Compound  Space group  Method  Remark  Result
Ba3Zr2PbO9  P-3m1  r2SCAN  doubtful  hole effective mass (harmonic mean over directions) 1.258 m_0
cubic HfLi₃NaS₄  P-43m, cubic  PBEsol  -  hole effective mass (harmonic mean over directions) 1.939 m_0; G_Hill 9.37 GPa; VRH-averaged elastic modulus E 24.74 GPa; c11 46.76 GPa; c12 11.06 GPa; c44 5.90 GPa
monoclinic BrGaI₂  C2/m, monoclinic  r2SCAN  doubtful  hole effective mass (harmonic mean over directions) 1.772 m_0
monoclinic Ag₄Au₄SSe₃  Cm, monoclinic  optB86b-vdW  -  hole effective mass (harmonic mean over directions) 0.380 m_0
trigonal B₆P₅Sb  P31m, trigonal  r2SCAN+D3(BJ)  -  hole effective mass (harmonic mean over directions) 0.355 m_0; maximum zone-centre vibrational frequency of the computational cell 840.4 1/cm; mixing energy relative to BP and BSb in the P63mc structure 49.78 meV/atom
Na2ZnSnS4  I-42m  r2SCAN+D3(BJ)+SOC  -  hole effective mass (harmonic mean over directions) 1.552 m_0
trigonal MgSSe₇Zn₇  P3m1, trigonal  r2SCAN  -  hole effective mass (harmonic mean over directions) 0.422 m_0
CuHg2GaS4  I-42m  r2SCAN  doubtful: the gap is so narrow that the bands may be inverted  hole effective mass (harmonic mean over directions) 0.150 m_0
monoclinic Al₂InN₄Sc  Cm, monoclinic  optB88-vdW  -  hole effective mass (harmonic mean over directions) 0.692 m_0
BaSrLaTaO6  R3  PBEsol  -  hole effective mass (harmonic mean over directions) 1.956 m_0; G_Hill 50.02 GPa; VRH-averaged elastic modulus E 132.6 GPa; maximum zone-centre vibrational frequency of the computational cell 765.5 1/cm; mixing energy relative to Ba₂LaTaO₆ and Sr₂LaTaO₆ in the R-3 structure 3.902 meV/atom; ν_VRH 0.326
NaLiRaSnSe4  I-4  mBEEF  -  hole effective mass (harmonic mean over directions) 1.361 m_0; mixing energy relative to Li₂RaSnSe₄ and Na₂RaSnSe₄ in the I-42m structure -8.668 meV/atom
NaLiCu2S2  Imm2  optB88-vdW  -  hole effective mass (harmonic mean over directions) 0.209 m_0; mixing energy relative to NaCuS and LiCuS in the P63/mmc structure 13.58 meV/atom
orthorhombic Br₃ClGeTl₂  Immm, orthorhombic  PBEsol  -  hole effective mass (harmonic mean over directions) 0.119 m_0
cubic AgCl₆GeK  F-43m, cubic  mTASK  doubtful  hole effective mass (harmonic mean over directions) 1.685 m_0
orthorhombic Br₃ClLu₂S₄Sc₂  Fmm2, orthorhombic  optB86b-vdW  -  hole effective mass (harmonic mean over directions) 0.603 m_0
tetragonal AlGaPbTe₄  P4/nbm, tetragonal  revTPSS  -  hole effective mass (harmonic mean over directions) 0.441 m_0